{"formula": "alpha-cristobalite GeO₂", "sg": "P4₁2₁2", "case": "(110)-plane biaxial strain: +3%, cell clamped out of plane", "xc": "BLYP", "ΔE vs. the undeformed cell [meV per atom]": 3.380, "average in-plane stress (tensile positive) [GPa]": 1.342}
{"formula": "wurtzite CdO", "sg": "P6₃mc", "case": "uniaxial strain ∥ [11̄00]: +2%", "xc": "MACE-MPA-0 (machine-learned potential)", "ΔE vs. the undeformed cell [meV per atom]": 1.129, "axial stress under uniaxial loading (tensile positive) [GPa]": 1.084}
{"formula": "ordered ZnS₀.₅Se₀.₅", "sg": "R3m", "case": "(0001)-plane biaxial strain: +2%", "xc": "DFT (PBEsol)", "ΔE vs. the undeformed cell [meV per atom]": 6.130, "average in-plane stress (tensile positive) [GPa]": 2.717}
{"formula": "CsAuF6", "sg": "R-3m", "case": "-0.5% biaxial strain in the (0001) plane", "xc": "DFT (PBEsol)", "ΔE vs. the undeformed cell [meV per atom]": 0.087, "average in-plane stress (tensile positive) [GPa]": -0.147}
{"formula": "HfO2", "sg": "Pca21", "case": "+1% uniaxial strain along [100], other dimensions held", "xc": "r2SCAN meta-GGA", "ΔE vs. the undeformed cell [meV per atom]": 1.304, "axial stress under uniaxial loading (tensile positive) [GPa]": 3.663}
{"formula": "Sb₂S₂Te", "sg": "R3̄m", "case": "(0001)-plane biaxial strain: -0.75%", "xc": "rev-vdW-DF2", "ΔE vs. the undeformed cell [meV per atom]": 0.954, "average in-plane stress (tensile positive) [GPa]": -0.662}
{"formula": "ordered Ba₀.₅Sr₀.₅SeO₃", "sg": "R3̄", "case": "uniaxial strain ∥ [11̄00]: +0.5%", "xc": "MACE-MPA-0 (machine-learned potential)", "ΔE vs. the undeformed cell [meV per atom]": 0.079, "axial stress under uniaxial loading (tensile positive) [GPa]": 0.275}
{"formula": "cristobalite-type AlPO₄", "sg": "I4̄", "case": "uniaxial strain ∥ [100]: +1.5%", "xc": "r2SCAN meta-GGA", "ΔE vs. the undeformed cell [meV per atom]": 0.159, "axial stress under uniaxial loading (tensile positive) [GPa]": 0.755}
{"formula": "BSi₂As", "sg": "I4̄2d", "case": "(001)-plane biaxial strain: -1.5%", "xc": "MACE-MPA-0 (machine-learned potential)", "ΔE vs. the undeformed cell [meV per atom]": 2.638, "average in-plane stress (tensile positive) [GPa]": -1.785}
{"formula": "BaCu2HfS4", "sg": "I222", "case": "-1.2% uniaxial strain along [100]", "xc": "r2SCAN meta-GGA", "ΔE vs. the undeformed cell [meV per atom]": 0.727, "axial stress under uniaxial loading (tensile positive) [GPa]": -0.807}
{"formula": "Mg₂AgInSe₄", "sg": "I4̄2m", "case": "(100)-plane biaxial strain: -1.5%", "xc": "PET-OMat-S (machine-learned potential)", "ΔE vs. the undeformed cell [meV per atom]": 1.655, "average in-plane stress (tensile positive) [GPa]": -0.651}
{"formula": "rock-salt PbSe", "case": "shear strain of +6.75% between the [110] and [001] directions", "xc": "GFN1-xTB (tight binding)", "ΔE vs. the undeformed cell [meV per atom]": 6.070, "shear stress [GPa]": 1.139}
{"formula": "Mg₂ScTaO₆", "sg": "R3", "case": "(0001)-plane biaxial strain: +1.5%, cell clamped out of plane", "xc": "MACE-MPA-0 (machine-learned potential)", "ΔE vs. the undeformed cell [meV per atom]": 6.073, "average in-plane stress (tensile positive) [GPa]": 5.547}
{"formula": "Na2CaSnSTe3", "sg": "Cm", "case": "+1% biaxial strain in the (100) plane", "xc": "DFT (PBEsol)", "ΔE vs. the undeformed cell [meV per atom]": 0.476, "average in-plane stress (tensile positive) [GPa]": 0.209}
{"formula": "ordered HgTeSe₁.₅S₀.₅", "sg": "Cm", "case": "(001)-plane biaxial strain: +1.5%, cell clamped out of plane", "xc": "rVV10", "ΔE vs. the undeformed cell [meV per atom]": 3.770, "average in-plane stress (tensile positive) [GPa]": 1.374}
{"formula": "ordered Si₀.₄₃₇₅Ge₀.₅₆₂₅", "sg": "P3m1", "case": "+2.4% uniaxial deformation along [0001], cell otherwise fixed", "xc": "DFT-LDA", "ΔE vs. the undeformed cell [meV per atom]": 7.169, "axial stress under uniaxial loading (tensile positive) [GPa]": 4.513}